Simulation summary

| crystal | symmetry | system | method | remark | E<sub>surf</sub> [J/m2] |
|---|---|---|---|---|---|
| Sc<sub>2</sub>SbTe | No. 123 | (110)-oriented surface, 5.8 Å slab | LDA | doubtful: it includes the strain energy of another functional's geometry | 0.62 |
| Sr-Pd-In-Sn compound SrPd<sub>2</sub>InSn | No. 129 | (100)-oriented surface, 4.7 Å slab | vdW-DF-C09 | doubtful: it includes the strain energy of another functional's geometry | 1.05 |
| potassium lead tin arsenide (K<sub>2</sub>PbSnAs<sub>2</sub>) | No. 156 | (11-20)-oriented surface, 6.3 Å slab | r2SCAN+rVV10+SOC | doubtful: it includes the strain energy of another functional's geometry | 0.47 |
| Pt-Zn compound PtZn<sub>3</sub> | No. 59 | (100)-oriented surface, 6.5 Å slab | HSE06 | doubtful: it includes the strain energy of another functional's geometry | 1.03 |
| Fe-Pt-Pd-Ni compound Fe<sub>2</sub>PtPdNi<sub>2</sub> | No. 123 | (110)-oriented surface, 7.4 Å slab | WC | doubtful: it includes the strain energy of another functional's geometry | 2.44 |
| Zr2AlN | R-3m | (11-20) surface, 6.4 Å film | HSE06 | doubtful: it includes the strain energy of another functional's geometry | 1.94 |
| In-Ga-Sn compound In<sub>8</sub>GaSn<sub>6</sub> | No. 148 | (10-11)-oriented surface, 13.6 Å slab | HISS | doubtful: it includes the strain energy of another functional's geometry | 0.32 |
| molybdenum manganese gallium carbide (MoMnGaC) | No. 164 | (11-20)-oriented surface, 5.9 Å slab | PBEsol | - | 2.44 |
| pyrite NaO<sub>2</sub> | - | (001)-oriented surface, 10.9 Å slab | r2SCAN | doubtful: the cells may be in different spin or electronic states, so their differences needn't come from the stated change | -0.23 |
| Mo-Ni-Zn compound MoNi<sub>2</sub>Zn | No. 123 | (110)-oriented surface, 7.4 Å slab | HSE06 | doubtful: it includes the strain energy of another functional's geometry | 2.24 |
| Rh-Zn-Sn compound Rh<sub>2</sub>ZnSn<sub>4</sub> | No. 166 | (10-11)-oriented surface, 7.4 Å slab | r2SCAN | - | 0.81 |
| NaLiZnSe2 | C2/m | (010) surface, 4.0 Å film | r2SCAN | - | 0.44 |
| Pd-Au-Sn compound Pd<sub>2</sub>AuSn<sub>4</sub> | No. 166 | (10-11)-oriented surface, 3.7 Å slab | HSE06 | doubtful: it includes the strain energy of another functional's geometry | 0.66 |
| Ni-Cu compound NiCu<sub>3</sub> | No. 187 | (11-20)-oriented surface, 6.2 Å slab | PBEsol | - | 2.14 |
| titanium tin nitride (Ti<sub>3</sub>Sn<sub>2</sub>N<sub>5</sub>) | No. 12 | (100)-oriented surface, 5.0 Å slab | r2SCAN | doubtful: it includes the strain energy of another functional's geometry | 0.04 |
| Sr-Mg-Ag compound SrMgAg | No. 129 | (100)-oriented surface, 4.5 Å slab | r2SCAN | - | 0.61 |
| hexagonal RhB | - | (10-10)-oriented surface, 11.6 Å slab | PBEsol | - | 2.75 |
| Y-Cu-Zn compound YCu<sub>2</sub>Zn | No. 62 | (100)-oriented surface, 3.4 Å slab | MACE-MPA-0 (machine-learned potential) | - | 1.31 |
| WInO4 | P21/c | (001) surface, 10.6 Å film | PBEsol | - | 0.52 |
| Ba-Sc-Au compound BaScAu | No. 129 | (100)-oriented surface, 14.5 Å slab | PBEsol | - | 0.80 |
| In<sub>4</sub>N<sub>3</sub>As | No. 156 | (11-20)-oriented surface, 5.5 Å slab | PET-OMat-S (machine-learned potential) | - | 0.72 |
| indium aluminum oxide (InAlO<sub>3</sub>) | No. 161 | (11-20)-oriented surface, 10.3 Å slab | PBEsol+D3(BJ) | doubtful: it includes the strain energy of another functional's geometry | 1.98 |
| Rb4SSe | P4/mmm | (101) surface, 13.5 Å film | r2SCAN+D3(BJ) | - | 0.23 |
| Mg-Sn compound MgSn<sub>5</sub> | No. 189 | (10-10)-oriented surface, 19.7 Å slab | LDA | doubtful: it includes the strain energy of another functional's geometry | 0.48 |
| Ca-Ni-Ga compound Ca<sub>3</sub>Ni<sub>2</sub>Ga<sub>4</sub> | No. 12 | (010)-oriented surface, 4.3 Å slab | PBEsol | - | 0.99 |
| VMoMnFeAl | No. 160 | (11-20)-oriented surface, 6.1 Å slab | r2SCAN | - | 2.88 |
| AgBiSF<sub>2</sub> | No. 63 | (100)-oriented surface, 5.7 Å slab | HSE06 | - | 0.30 |
| AcHO<sub>2</sub> | No. 11 | (100)-oriented surface, 13.0 Å slab | TPSS | doubtful: it includes the strain energy of another functional's geometry | 0.43 |
| Sr-Pt-Zn compound SrPt<sub>2</sub>Zn<sub>4</sub> | No. 136 | (100)-oriented surface, 11.5 Å slab | r2SCAN+SOC | doubtful: it includes the strain energy of another functional's geometry | 1.33 |
| VNiSi | Pnma | (100) surface, 14.8 Å film | r2SCAN | doubtful: it includes the strain energy of another functional's geometry | 3.15 |
| magnesium beryllium phosphide (MgBe<sub>2</sub>P<sub>2</sub>) | No. 164 | (11-20)-oriented surface, 9.1 Å slab | SevenNet-0+D3(BJ) (machine-learned potential) | - | 1.32 |
| TlSe-type KInS<sub>2</sub> | No. 140 | (100)-oriented surface, 15.4 Å slab | PBEsol | - | 0.23 |